DFT results

compound  case  method  remark  result
bare Mo(110) slab  reaction Zr(NMe2)4 → Zr(NMe2)3* + NMe2* (Zr(NMe2)4 = tetrakis(dimethylamido)zirconium), 1.12 nm² supercell  r2SCAN+rVV10  -  transition-state Bader charge of the reacting Mo atom 0.30 e; transition-state Bader charge of the reacting Zr atom 1.95 e; transition-state Bader charge of the reacting N atom -1.18 e
amorphous SiO2 with 4.1 OH per square nanometre, following O-H* + MoOCl4 → O-MoOCl3* + HCl  reaction MoOCl3* + H2 → MoHCl3(OH)*, 1.45 nm² supercell  r2SCAN+rVV10  one patch of a glass that a learned potential made; the slab has a lower form  transition-state Bader charge of the reacting Mo atom 2.49 e; transition-state Bader charge of the reacting O atom -0.78 e
bare W(110) slab  reaction Mo(CO)6 → Mo(CO)5* + CO* at a full inhibitor layer of trimethylamine (bound by NMe3 → C3H8N* + ½ H2; 3.4 per nm²), 1.48 nm² supercell  r2SCAN+rVV10  other bonds change too; the inhibitors move aside, over an unknown barrier  transition-state Bader charge of the reacting Mo atom 1.24 e; transition-state Bader charge of the reacting C atom -0.38 e